When the (110) surface of PdAg4Sn [C2/m] (7.6 Å film) is calculated with hybrid DFT (HSE06), the density of states within about 0.2 eV of the Fermi energy is 0.306 states/eV per atom.
We ran SG4 on tetragonal Cu2La(100) surface [I41/amd] (11.9-Å-thick slab) and found that its density of states within about 0.2 eV of the Fermi energy is 0.612 states/eV per atom.
When trigonal Co3Fe2Ge(10-10) surface [P-3m1] (3.4-Å-thick slab) is calculated with HISS, the density of states within about 0.2 eV of the Fermi energy is 0.206 states/eV per atom and the spin polarization P close to the Fermi level is 37.57 %.
We ran HISS on the (001) surface of CuPSe [Pnma] (10.7 Å film) and found that its density of states within about 0.2 eV of the Fermi energy is 0.351 states/eV per atom.
When monoclinic BTe4Zr4(010) surface [C2/m] (3.7-Å-thick slab) is calculated with DFT (PBEsol), the density of states within about 0.2 eV of the Fermi energy is 0.784 states/eV per atom.
When orthorhombic AgCa6Pd5(010) surface [Cmmm] (22.3-Å-thick slab) is calculated with r2SCAN+SOC (remark: doubtful), the density of states within about 0.2 eV of the Fermi energy is 0.280 states/eV per atom.
We ran DFT (PBEsol) on orthorhombic GeTi3 [Cmcm] and found that its density of states within about 0.2 eV of the Fermi energy is 0.932 states/eV per atom, its shear modulus (VRH average) is 60.93 GPa, its VRH Young's modulus is 158.7 GPa, its polycrystalline Poisson's ratio ν (Hill average) is 0.302, its polycrystalline longitudinal sound velocity is 6.099 km s⁻¹ and its speed of sound (shear waves, polycrystal) is 3.247 km s⁻¹.
We ran DFT (r2SCAN) on monoclinic C4HfMoTi2(010) surface [C2/m] (7.7-Å-thick slab) and found that its density of states within about 0.2 eV of the Fermi energy is 0.363 states/eV per atom.
When tetragonal PbYb(101) surface [P4/mmm] (8.3-Å-thick slab) is calculated with DFT (PBEsol) (remark: doubtful), the density of states within about 0.2 eV of the Fermi energy is 1.898 states/eV per atom.
When a slab model of the (010) surface of Mo2TaW (~9 Å thick, indexed on the ordered crystal's axes, outermost Mo replaced by Nb) is calculated with hybrid DFT (HSE06), the density of states within about 0.2 eV of the Fermi energy is 0.585 states/eV per atom.
When tetragonal MgPt2SrTi(100) surface [I-4m2] (4.3-Å-thick slab) is calculated with hybrid DFT (HSE06), the density of states within about 0.2 eV of the Fermi energy is 0.587 states/eV per atom.
We ran hybrid DFT (HSE06) on tetragonal AsScTe [P4/nmm] and found that its density of states within about 0.2 eV of the Fermi energy is 0.297 states/eV per atom.